{"compound": "baddeleyite-type HfO2", "system": "interstitial O adjacent to a substitutional Nb impurity at the Hf site, charge -2, spin 1/2, about C1 symmetry, nucleus: Nb with 8 O at 2.03 to 2.37 Å, part of the defect and with the most spin", "method": "DD-PBE0 on HSE06 geometries", "atomic spin population (Voronoi partitioning) [electrons]": 0.780}
{"compound": "4H-SiC", "system": "substitutional Ti impurity at the Si site adjacent to a substitutional N impurity at the C site, 4H polytype, charge 0, spin 1/2, on the hexagonal site of C and the quasi-cubic site of Si, about Cs symmetry, nucleus: C with 3 Si at 1.85 Å and 1 Ti at 2.13 Å, 2.13 Å from the atom with the most spin", "method": "r2SCAN on HSE06 geometries", "atomic spin population (Voronoi partitioning) [electrons]": 0.016}
{"compound": "GaP", "system": "H at an interstitial site adjacent to a substitutional Zn impurity at the Ga site, charge -1, spin 1/2, about Cs symmetry, nucleus: P with 1 H at 1.51 Å, 3 Ga at 2.34 to 2.58 Å and 1 Zn at 2.42 Å, 2.58 Å from the atom with the most spin", "method": "r2SCAN on HSE06 geometries", "remark": "this charge is never the stable one", "atomic spin population (Voronoi partitioning) [electrons]": 0.093}